Within MACE-MPA-0 (machine-learned potential), Bi2Si2O7 in C2/m, #12 (+1% biaxial strain in the (001) plane, other dimensions held) is found to have an energy relative to the unstrained cell of 2.381 meV/atom and a mean in-plane stress, positive in tension of 2.633 GPa.
Within GGA-PBEsol, YFe2O in Imma, #74 (-1.5% uniaxial strain along [010]) (remark: doubtful) is found to have an energy relative to the unstrained cell of 4.143 meV/atom.
Within GGA-PBEsol, AuSbO2 in R-3m, #166 (-3% biaxial strain in the (0001) plane, other dimensions held) is found to have an energy relative to the unstrained cell of 22.02 meV/atom and a mean in-plane stress, positive in tension of -7.023 GPa.
Within r²SCAN, K2SiAsP in Ima2, #46 (-1.6% uniaxial strain along [001]) is found to have an energy relative to the unstrained cell of 0.815 meV/atom and a uniaxial stress, positive in tension of -0.564 GPa.
TaP in I41md (-2% uniaxial strain along [001]) was studied in PET-OMAD-S+D3(BJ) (machine-learned potential), where its energy relative to the unstrained cell equals 4.078 meV/atom and its uniaxial stress, positive in tension equals -4.408 GPa.
half-Heusler BiNiY in F-43m, #216 (+1% biaxial strain in the (001) plane) was studied in PET-OMat-S+D3(BJ) (machine-learned potential), where its energy relative to the unstrained cell equals 2.728 meV/atom and its mean in-plane stress, positive in tension equals 1.933 GPa.
Nb3TeI7 in P3m1, #156 (+1.6% uniaxial strain along [11-20], other dimensions held) was studied in r²SCAN+D3(BJ), where its energy relative to the unstrained cell equals 1.982 meV/atom and its uniaxial stress, positive in tension equals 1.312 GPa.
Cu5AgNi in R3m, #160 (+2% biaxial strain in the (0001) plane) was studied in EAM (force field), where its energy relative to the unstrained cell equals 5.242 meV/atom and its mean in-plane stress, positive in tension equals 3.097 GPa.
Within SevenNet-0 (machine-learned potential), Ca2OsBiO6 in R-3 (-1% biaxial strain in the (0001) plane) is found to have an energy relative to the unstrained cell of 1.924 meV/atom and a mean in-plane stress, positive in tension of -2.187 GPa.
Within SevenNet-0 (machine-learned potential), GaTi2C in R3m, #160 (+1% uniaxial strain along [1-100]) is found to have an energy relative to the unstrained cell of 0.788 meV/atom and a uniaxial stress, positive in tension of 1.828 GPa.
Within r²SCAN+D3(BJ), Ta2Se in P4/nmm, #129 (-2% biaxial strain in the (001) plane) (remark: doubtful) is found to have an energy relative to the unstrained cell of 17.30 meV/atom.
β-germanium(IV) nitride in P63/m, #176 (+2% biaxial strain in the (11-20) plane) was studied in MACE-MPA-0+D3(BJ) (machine-learned potential), where its energy relative to the unstrained cell equals 8.527 meV/atom and its mean in-plane stress, positive in tension equals 5.557 GPa.
ordered Zr0.5Ti2.5S4 in Cmmm, #65 (-3% uniaxial strain along [001]) was studied in r²SCAN (remark: doubtful), where its energy relative to the unstrained cell equals 7.620 meV/atom.
Within GGA-PBEsol, scheelite scandium vanadate (-0.5% biaxial strain in the (001) plane) is found to have an energy relative to the unstrained cell of 0.617 meV/atom and a mean in-plane stress, positive in tension of -1.751 GPa.
Within r²SCAN, Ga4CaO7 in C2/c, #15 (+1.5% uniaxial strain along [010], other dimensions held) is found to have an energy relative to the unstrained cell of 1.523 meV/atom and a uniaxial stress, positive in tension of 2.612 GPa.
PtHf3S2Se6 in P2/m, #10 (+0.5% uniaxial strain along [010]) was studied in r²SCAN+D3(BJ), where its energy relative to the unstrained cell equals 0.229 meV/atom and its uniaxial stress, positive in tension equals 0.684 GPa.